| Compound | Symmetry | System | Method | Remark | A_iso(¹¹⁵In) [MHz] | b(¹¹⁵In) (A∥ = a + 2b) [MHz] |
|---|---|---|---|---|---|---|
| bixbyite indium oxide | Ia3̄ | substitutional Rh on the In site (RhIn), charge +1, spin 1/2, on the In site with 6 O at a mean 2.18 Å, about Ci symmetry, nucleus: In with 6 O at 2.13 to 2.24 Å, 3.34 Å from the atom with the most spin, mean of 2 alike | HSE06 | the isotropic part lacks core polarization | -10.2 | 0.32 |